Calculations on the (Hf(Al)–Zr(Al)) defect complex in alpha-alumina (in its lowest form at each charge) with DFT-HSE06 (remark: not checked against measurements) yield an algebraically smallest eigenvalue of P_ij, the elastic dipole tensor, in the 0 charge state (positive if the crystal expands) of 26.3 eV, an intermediate eigenvalue of the elastic dipole tensor in charge state 0 (positive for lattice expansion) of 41.7 eV and an elastic dipole tensor, max. principal value (q = 0, > 0 for expansion) of 41.7 eV.